First-principles data

Within PBEsol, CoIr2Ni3Si6 [#99] is found to have a calculated E_g of 0.00 eV.

AgO2Rb5Te [#123] (lattice parameters set to Cs5AgO2Te values) was studied in PBEsol, where its elastic constant C33 equals 26.90 GPa, its elastic constant C44 equals 5.92 GPa, its Hill-averaged Poisson ratio equals 0.236, its polycrystalline longitudinal sound velocity equals 2.466 km s⁻¹, its v_t (polycrystal) equals 1.450 km s⁻¹ and its Debye characteristic temperature from elastic data equals 142.6 K.